DFT results

We ran r2SCAN+U+rVV10 on Cu7Al2O10 (P-1) and found that its bulk modulus is 121 GPa.
When Ba3IrO6 (P21/c) is calculated with DFT-r2SCAN, the bulk modulus is 102 GPa.
When ordered ScHf0.75Zr0.25Fe4 (Cmm2) is calculated with DFT-r2SCAN, the bulk modulus is 138 GPa.
When ZnInO(BO3) (Pnma) is calculated with r2SCAN+rVV10, the bulk modulus is 157 GPa.